Simulation summary

| Compound | Space group | Case | Functional | Remark | Result |
|---|---|---|---|---|---|
| H-capped silicon (100)-(2×1) surface, one H on each atom of the dimers | - | B2H6 adsorbed, lateral cell area 1.18 nm², under 10 Pa of gas | transition-state theory on HSE06-D3(BJ)//r2SCAN+rVV10 | not checked against measurements | log10 θ_eq of the intact molecule at 250 °C, neglecting reactions -8.3 |
| the aqueous cleavage of the Si-O bond of SiF3-OPO(OH)2 (a cluster model of phosphosilicate glass) by F⁻ | - | 3 further explicit waters, etchant at 1 mol/L, associative path | ωB97M-V/SMD//B3LYP-D4 | this method missed its lab check | G_rel of the reactant complex (RC) at 25 °C, with the infinitely separated reactants set to zero -27.8 kJ mol⁻¹; relative Gibbs energy of intermediate 1 (adduct, 25 °C, separated reactants = 0) -46.8 kJ mol⁻¹; relative Gibbs energy of TS2 (hydrogen transfer, 25 °C, separated reactants as zero) -30.9 kJ mol⁻¹; G(INT2, adduct) − G(separated reactants) at 25 °C -54.4 kJ mol⁻¹; Gibbs free energy of TS3 (Si–F bond formation with H transfer) relative to the separated reactants at 25 °C -41.6 kJ mol⁻¹; G(INT3, adduct) − G(separated reactants) at 25 °C -72.1 kJ mol⁻¹ |
| initially bare (10-10)-oriented GaN after a surface uptake of 1.0 × 10¹⁴ HF/cm² | - | in-plane supercell area: 0.99 nm2 | RPBE//r2SCAN+rVV10 | - | vacuum level shift relative to the unmodified surface, referenced to the electrostatic potential deep in the slab 0.45 eV |
| a single Ru adatom on one layer of pseudomorphic Ru on Mo(110) | - | - | r2SCAN+rVV10 | not checked against measurements; the search for paths was incomplete; a lower route may have been missed; it may sink or react before it hops; probably depends on the cell's size; the added element's arrangement is assumed | surface migration energy by the hopping mechanism, easiest direction 0.457 eV; E_d (hopping, second easiest direction) 0.616 eV; activation energy for adatom exchange with a surface atom 0.121 eV |
| Ni-terminated δ-Ni2Si(100) with Cu substituted for one first-layer Ni atom | - | unit cell with b < a < c | RPBE on rescaled rev-vdW-DF2 geometries | the same calculation in rev-vdW-DF2 missed its lab check on pure metals | E_seg (vs. equivalent site 4.4 Å deep, negative when this site is preferred) -0.55 eV |
| B2 LuCd | - | r2SCAN-relaxed structure | r2SCAN with spin–orbit coupling | - | mean Fermi velocity v_F 6.39 ×10⁵ m/s |
| zinc-blende SiGe | F-43m | vacancy–boron complex (V_{Si}–B_{Ge}), ordered alloy, total magnetic moment 1 μB for q = 0 and 2 μB for q = -1 | DD-r2SCAN | the spin is unsure; such values missed their lab check | classical (Franck-Condon) emission energy for radiative electron capture at charge 0 0.59 eV; vertical excitation energy from the defect level to the CBM, initial charge state -1 0.82 eV; vertical emission energy for recombination of a valence band hole with the defect in charge state -1 0.28 eV; Franck-Condon photoionization energy for hole release from charge 0 0.51 eV |
| gaseous TiMe2 | - | name: dimethyltitanium | binary-encounter-Bethe (BEB) theory on Hartree-Fock orbitals with an ωB97M-V threshold | not checked against measurements; Hartree-Fock's electronic state may differ from DFT's | σ_max (total electron-impact ionization) 10.8 Å²; peak position of the electron-impact ionization cross section 68 eV |
| aqueous conversion of [SiO(C2H5O2)(OH)2]⁻ (tetrahedral, singlet, ligand bound by 1 alcohol O, protonated at alcohol O) to [Si(C2H5O2)(OH)4]⁻ (trigonal bipyramidal, singlet, ligand bound by 1 alcohol O, protonated at alcohol O) | - | balanced by liquid water; ligand, in any protonation state: ethylene glycol | LC-ωPBE-D3(BJ)/SMD//B3LYP-D4 with no outer waters | not checked against measurements | ΔG° at 25 °C 24.8 kJ mol⁻¹ |
| bare NiAl(110) | - | surface Al atom (bonded to 6 Ni and 4 Al, and to B of the adsorbate; 0.1 Å above the adsorbate-free surface's top heavy atom) beside intact adsorbed BH3, coverage 1.08 per nm² | r2SCAN ΔSCF on r2SCAN+rVV10 geometries | its lab check passed, but had no case like this; its calibration, in a metal, may not carry over | Fermi-referenced Al 2p3/2 XPS binding energy calibrated to a single measured peak 72.62 eV |
| free-standing Hf0.5Zr0.5O2 slab (parent phase: polar orthorhombic Pca21, orientation: (010), cation layers: 6) | - | polar c axis, alternating Hf and Zr planes, under -3% biaxial strain, clean surfaces | one-shot HSE06 on r2SCAN+rVV10 orbitals and geometries | this method missed its lab check; the k-mesh can miss a band edge | bulk-referenced ionization potential (average of the two surfaces) 8.71 eV |
| Ge–Se pair (neutral atoms, isolated) | - | lowest state found, referenced to the free atoms | scalar-relativistic r2SCAN | not checked against measurements | interaction energy at a separation of 1.2 Å 45.16 eV; interaction energy at a separation of 1.3 Å 27.52 eV; interaction energy at a separation of 1.4 Å 15.69 eV; interaction energy at a separation of 1.5 Å 7.752 eV; interaction energy at a separation of 1.6 Å 2.489 eV; interaction energy at a separation of 1.8 Å -3.060 eV |